1. hexagonal CsVCl3: HLE17 net magnetic moment 0.60 μB per atom
2. FePt6Pd [Pmm2]: HISS net magnetic moment 0.83 μB per atom